SevenNet-0 (machine-learned potential) gives Pt6CdMg3Si2 [No. 160] an arithmetic mean of the Voigt and Reuss shear moduli of 27.43 GPa, an E_VRH of 77.31 GPa, a Γ-point frequency of the computational cell's topmost phonon branch of 353.1 1/cm, an E_mix (ref. Mg2Pt3Si and Cd2Pt3Si, both R-3m) of -5.620 meV atom⁻¹, a Poisson's ratio (Voigt–Reuss–Hill average) of 0.409 and a longitudinal wave velocity of the polycrystalline aggregate of 3.883 km s⁻¹.

PET-OMat-S (machine-learned potential) gives Co8RhTi3 [No. 10] an arithmetic mean of the Voigt and Reuss shear moduli of 81.12 GPa, an E_VRH of 211.6 GPa, a Poisson's ratio (Voigt–Reuss–Hill average) of 0.304, a longitudinal wave velocity of the polycrystalline aggregate of 5.843 km s⁻¹, a transverse elastic wave velocity in the polycrystal of 3.101 km s⁻¹ and a θ_D from elastic constants of 453.5 K.

PET-OMAD-S (machine-learned potential) gives Mg2HgS2Se [No. 8] an arithmetic mean of the Voigt and Reuss shear moduli of 15.35 GPa, an E_VRH of 41.99 GPa, a Poisson's ratio (Voigt–Reuss–Hill average) of 0.367, a longitudinal wave velocity of the polycrystalline aggregate of 4.069 km s⁻¹, a transverse elastic wave velocity in the polycrystal of 1.863 km s⁻¹ and a θ_D from elastic constants of 215.1 K.

EAM (force field) gives Ni3Cu2Ag4 [No. 8] an arithmetic mean of the Voigt and Reuss shear moduli of 27.08 GPa, an E_VRH of 75.15 GPa, a Γ-point frequency of the computational cell's topmost phonon branch of 261.3 1/cm, an E_mix (ref. Ag4Cu5 and Ag4Ni5, both C2/m) of 18.18 meV atom⁻¹, a Poisson's ratio (Voigt–Reuss–Hill average) of 0.388 and a longitudinal wave velocity of the polycrystalline aggregate of 3.959 km s⁻¹.

PET-OMat-S (machine-learned potential) gives Mn3FeZn2Al2 [Fmmm] an arithmetic mean of the Voigt and Reuss shear moduli of 68.41 GPa, an E_VRH of 171.5 GPa, a Γ-point frequency of the computational cell's topmost phonon branch of 330.3 1/cm, an E_mix (ref. Fe2ZnAl and Mn2ZnAl, both P4/mmm) of -4.611 meV atom⁻¹, a Poisson's ratio (Voigt–Reuss–Hill average) of 0.254 and a longitudinal wave velocity of the polycrystalline aggregate of 5.693 km s⁻¹.

PET-OMat-S (machine-learned potential) predicts that AgPd2Sc4 [No. 166] has an arithmetic mean of the Voigt and Reuss shear moduli of 23.00 GPa, an E_VRH of 63.00 GPa, an elastic constant C11 of 111.6 GPa, an elastic constant C12 of 76.79 GPa, an elastic constant C13 of 61.09 GPa and an elastic constant C33 of 106.0 GPa.

PET-OMat-S (machine-learned potential) predicts that Nb2TiSiGe5 [No. 5] has an arithmetic mean of the Voigt and Reuss shear moduli of 90.70 GPa, an E_VRH of 222.3 GPa, a Γ-point frequency of the computational cell's topmost phonon branch of 331.5 1/cm, an E_mix (ref. TiNb2Ge6 and TiNb2Si6, both C222) of 14.38 meV atom⁻¹, a Poisson's ratio (Voigt–Reuss–Hill average) of 0.226 and a longitudinal wave velocity of the polycrystalline aggregate of 5.976 km s⁻¹.

PBEsol predicts that BaSb2O6 [P-31m] has an arithmetic mean of the Voigt and Reuss shear moduli of 41.57 GPa, an E_VRH of 108.6 GPa, an elastic constant C11 of 205.1 GPa, an elastic constant C12 of 99.25 GPa, an elastic constant C13 of 50.88 GPa and an elastic constant C33 of 103.2 GPa.

PBEsol gives In5PAs2Sb2 [Imm2] an arithmetic mean of the Voigt and Reuss shear moduli of 24.60 GPa, an E_VRH of 63.61 GPa, a Poisson's ratio (Voigt–Reuss–Hill average) of 0.293, a theoretical Vickers hardness (H_v, empirical model) of 3.714 GPa, a longitudinal wave velocity of the polycrystalline aggregate of 3.899 km s⁻¹ and a transverse elastic wave velocity in the polycrystal of 2.109 km s⁻¹.

PET-MAD-S 1.6 (machine-learned potential) predicts that V3SiC [No. 63] has an arithmetic mean of the Voigt and Reuss shear moduli of 128.9 GPa, an E_VRH of 320.8 GPa, a Poisson's ratio (Voigt–Reuss–Hill average) of 0.244, a longitudinal wave velocity of the polycrystalline aggregate of 8.265 km s⁻¹, a transverse elastic wave velocity in the polycrystal of 4.811 km s⁻¹ and a θ_D from elastic constants of 704.0 K.

PET-OMat-S (machine-learned potential) gives Ga8Co2Mn [No. 65] an arithmetic mean of the Voigt and Reuss shear moduli of 43.54 GPa, an E_VRH of 110.6 GPa, a Poisson's ratio (Voigt–Reuss–Hill average) of 0.271, a longitudinal wave velocity of the polycrystalline aggregate of 4.537 km s⁻¹, a transverse elastic wave velocity in the polycrystal of 2.544 km s⁻¹ and a θ_D from elastic constants of 331.8 K.

PET-OMat-S (machine-learned potential) gives TiZr5N [No. 8] an arithmetic mean of the Voigt and Reuss shear moduli of 44.98 GPa, an E_VRH of 117.6 GPa, a Γ-point frequency of the computational cell's topmost phonon branch of 479.1 1/cm, an E_mix (ref. Zr6N and Ti6N, both P-31m) of 24.00 meV atom⁻¹, a Poisson's ratio (Voigt–Reuss–Hill average) of 0.307 and a longitudinal wave velocity of the polycrystalline aggregate of 5.101 km s⁻¹.

PET-OMat-S (machine-learned potential) predicts that CoRu4 [No. 166] has an arithmetic mean of the Voigt and Reuss shear moduli of 150.0 GPa, an E_VRH of 376.3 GPa, an elastic constant C11 of 496.6 GPa, an elastic constant C12 of 159.1 GPa, an elastic constant C13 of 114.9 GPa and an elastic constant C33 of 523.3 GPa.

PET-OMat-S+D3(BJ) (machine-learned potential) gives In4Cu4Te3SeS4 [No. 1] an arithmetic mean of the Voigt and Reuss shear moduli of 20.45 GPa, an E_VRH of 54.95 GPa, a Γ-point frequency of the computational cell's topmost phonon branch of 321.7 1/cm, an E_mix (ref. CuInSeS and CuInTeS, both P1) of 2.931 meV atom⁻¹, a Poisson's ratio (Voigt–Reuss–Hill average) of 0.344 and a longitudinal wave velocity of the polycrystalline aggregate of 3.931 km s⁻¹.

PBEsol predicts that ZnBeTeS [No. 8] has an arithmetic mean of the Voigt and Reuss shear moduli of 35.53 GPa, an E_VRH of 90.60 GPa, a Γ-point frequency of the computational cell's topmost phonon branch of 515.8 1/cm, an E_mix (ref. BeZnTe2 and BeZnS2, both R3m) of 60.39 meV atom⁻¹, a Poisson's ratio (Voigt–Reuss–Hill average) of 0.275 and a longitudinal wave velocity of the polycrystalline aggregate of 4.921 km s⁻¹.

r2SCAN predicts that Zr3HfO8 [No. 121] has an arithmetic mean of the Voigt and Reuss shear moduli of 69.61 GPa, an E_VRH of 186.5 GPa, an E_mix (ref. HfO2 and ZrO2, both P42/nmc) of 0.805 meV atom⁻¹ and a Poisson's ratio (Voigt–Reuss–Hill average) of 0.339.

PBEsol+D3 predicts that LiRbBr2 [No. 71] has an arithmetic mean of the Voigt and Reuss shear moduli of 6.40 GPa, an E_VRH of 16.99 GPa, a Poisson's ratio (Voigt–Reuss–Hill average) of 0.328, a longitudinal wave velocity of the polycrystalline aggregate of 2.695 km s⁻¹, a transverse elastic wave velocity in the polycrystal of 1.364 km s⁻¹ and a θ_D from elastic constants of 145.8 K.

PET-OMat-S (machine-learned potential) predicts that Au2V3Nb [No. 38] has an arithmetic mean of the Voigt and Reuss shear moduli of 44.16 GPa, an E_VRH of 121.9 GPa, a Γ-point frequency of the computational cell's topmost phonon branch of 278.1 1/cm, an E_mix (ref. Nb2Au and V2Au, both Fmmm) of 12.60 meV atom⁻¹, a Poisson's ratio (Voigt–Reuss–Hill average) of 0.380 and a longitudinal wave velocity of the polycrystalline aggregate of 4.497 km s⁻¹.

PET-OMAD-S (machine-learned potential) gives YScPd2 [Immm] an arithmetic mean of the Voigt and Reuss shear moduli of 25.47 GPa, an E_VRH of 70.43 GPa, an elastic constant C11 of 134.8 GPa, an elastic constant C12 of 82.89 GPa, an elastic constant C44 of 25.15 GPa and a Poisson's ratio (Voigt–Reuss–Hill average) of 0.383.

PET-OMAD-S (machine-learned potential) gives SnV8 [No. 139] an arithmetic mean of the Voigt and Reuss shear moduli of 46.22 GPa, an E_VRH of 126.4 GPa, an elastic constant C11 of 217.5 GPa, an elastic constant C12 of 131.0 GPa, an elastic constant C13 of 120.3 GPa and an elastic constant C33 of 250.4 GPa.

PET-MAD-S 1.6 (machine-learned potential) predicts that Nb5Bi [Cmmm] has an arithmetic mean of the Voigt and Reuss shear moduli of 42.82 GPa, an E_VRH of 116.8 GPa, a Poisson's ratio (Voigt–Reuss–Hill average) of 0.363, a longitudinal wave velocity of the polycrystalline aggregate of 4.519 km s⁻¹, a transverse elastic wave velocity in the polycrystal of 2.094 km s⁻¹ and a θ_D from elastic constants of 262.8 K.

r2SCAN gives Ga3AlAu4Zr4 [No. 215] an arithmetic mean of the Voigt and Reuss shear moduli of 55.79 GPa, an E_VRH of 146.2 GPa, an E_mix (ref. ZrAuGa and ZrAuAl, both F-43m) of -0.322 meV atom⁻¹, a Poisson's ratio (Voigt–Reuss–Hill average) of 0.310, a longitudinal wave velocity of the polycrystalline aggregate of 4.658 km s⁻¹ and a transverse elastic wave velocity in the polycrystal of 2.443 km s⁻¹.

r2SCAN gives SrCaCuN [Cmcm] an arithmetic mean of the Voigt and Reuss shear moduli of 29.69 GPa, an E_VRH of 73.89 GPa, a Poisson's ratio (Voigt–Reuss–Hill average) of 0.244, a longitudinal wave velocity of the polycrystalline aggregate of 4.692 km s⁻¹, a transverse elastic wave velocity in the polycrystal of 2.729 km s⁻¹ and a θ_D from elastic constants of 324.8 K.

PET-OMat-S (machine-learned potential) predicts that Ga5U3 [No. 65] has an arithmetic mean of the Voigt and Reuss shear moduli of 52.75 GPa, an E_VRH of 130.2 GPa and a Poisson's ratio (Voigt–Reuss–Hill average) of 0.234.